DFT (r2SCAN) gives GaSc2N3 (Cmcm) (Cmcm order with 22% unlike pairs) an E − E(Amm2 ordering) of -27.53 meV per atom.
B1WC gives KTlInF7 (#74) (Imm2 ordered phase, 0% dissimilar pairs) (remark: doubtful: it includes the strain energy of another functional's geometry) an E − E(Amm2 ordering) of -2.022 meV per atom.